Simulation summary

We ran r2SCAN on ordered CuSe0.5S0.5 (space group P-4m2, tetragonal) and found that its net magnetic moment μ is 0.00 Bohr magnetons per atom.

When Ti6CN5 (space group C2/m) is calculated with r2SCAN, the net magnetic moment μ is 0.00 Bohr magnetons per atom.

When Zr11SnN16 (space group Pm, monoclinic) is calculated with r2SCAN, the net magnetic moment μ is 0.00 Bohr magnetons per atom.

When ZrIn (space group P4/mmm, tetragonal) is calculated with r2SCAN, the net magnetic moment μ is 0.00 Bohr magnetons per atom.

When K2F (space group P63/mmc, hexagonal) is calculated with r2SCAN, the net magnetic moment μ is 0.00 Bohr magnetons per atom.

We ran r2SCAN on NaSr7Ge8O24 (space group Pm-3m, cubic) and found that its net magnetic moment μ is 0.00 Bohr magnetons per atom.

We ran r2SCAN+rVV10 on Ba3Ca5Te8 (space group R-3m) and found that its net magnetic moment μ is 0.00 Bohr magnetons per atom.

We ran r2SCAN on Mn6In2O9 (space group P-31m, trigonal) and found that its net magnetic moment μ is 0.00 Bohr magnetons per atom.

When BO (space group R-3m, rhombohedral) is calculated with r2SCAN+D4, the net magnetic moment μ is 0.00 Bohr magnetons per atom.

When ZrNi2Zn3 (space group Imm2, orthorhombic) is calculated with r2SCAN, the net magnetic moment μ is 0.00 Bohr magnetons per atom.

We ran r2SCAN on Bi3O3(AsO4) (space group R3m, rhombohedral) and found that its net magnetic moment μ is 0.00 Bohr magnetons per atom.

When Hg26SiCS26 (space group R3m, rhombohedral) is calculated with HSEsol, the net magnetic moment μ is 0.00 Bohr magnetons per atom.

We ran r2SCAN on CaYCu4Be3Al3 (space group C2, monoclinic) and found that its net magnetic moment μ is 0.00 Bohr magnetons per atom.

When Cd3TeSe2 (space group Fdd2, orthorhombic) is calculated with r2SCAN+rVV10, the net magnetic moment μ is 0.00 Bohr magnetons per atom.

We ran r2SCAN on NaAg3Ta4O12 (space group R3c) and found that its net magnetic moment μ is 0.00 Bohr magnetons per atom.

We ran r2SCAN+rVV10 on InSbSe3 (space group P321) and found that its net magnetic moment μ is 0.00 Bohr magnetons per atom.

When InMo3O6 (space group P6322, hexagonal) is calculated with r2SCAN, the net magnetic moment μ is 0.00 Bohr magnetons per atom.

We ran r2SCAN+rVV10 on Ge7As (space group P-3m1, trigonal) and found that its net magnetic moment μ is 0.00 Bohr magnetons per atom.

When KBaNbS4 (space group Pnma, orthorhombic) is calculated with HSEsol, the net magnetic moment μ is 0.00 Bohr magnetons per atom.

When NaZr2TaC2O2 (space group R-3m, rhombohedral) is calculated with r2SCAN, the net magnetic moment μ is 0.00 Bohr magnetons per atom.

When Mg3Zn3Te3Se2S (space group P3m1, trigonal) is calculated with HSE06, the net magnetic moment μ is 0.00 Bohr magnetons per atom.

We ran r2SCAN+rVV10 on CsLiBa2Th4N3F13 (space group Cmmm, orthorhombic) and found that its net magnetic moment μ is 0.00 Bohr magnetons per atom.

We ran PBEsol on ordered Ta0.5Nb0.5B (space group Amm2, orthorhombic) and found that its net magnetic moment μ is 0.00 Bohr magnetons per atom.

When MoOsB4 (space group Pmma) is calculated with r2SCAN, the net magnetic moment μ is 0.00 Bohr magnetons per atom.

We ran r2SCAN on LaZnAsO (space group R-3m) and found that its net magnetic moment μ is 0.00 Bohr magnetons per atom.

We ran SCAN on Sr4Bi2O (space group I4/mmm, tetragonal) and found that its net magnetic moment μ is 0.00 Bohr magnetons per atom.

When TlMg7RhSn15O40 (space group Pm, monoclinic) is calculated with HSE06, the net magnetic moment μ is 0.00 Bohr magnetons per atom.

We ran r2SCAN+rVV10 on La2BiN (space group R-3m, rhombohedral) (remark: the magnetic order is undecided) and found that its net magnetic moment μ is 0.04 Bohr magnetons per atom.

When ErPd3Ge2 (space group C2/m, monoclinic) is calculated with r2SCAN (remark: 4f moments left out), the net magnetic moment μ is 0.00 Bohr magnetons per atom.

When Ca3GeS4 (space group Pmmn, orthorhombic) is calculated with HSE06, the net magnetic moment μ is 0.00 Bohr magnetons per atom.

When ZrSiS (space group P4/nmm, tetragonal) is calculated with PBEsol, the net magnetic moment μ is 0.00 Bohr magnetons per atom.

We ran r2SCAN+rVV10 on orthorhombic CuTe and found that its net magnetic moment μ is 0.00 Bohr magnetons per atom.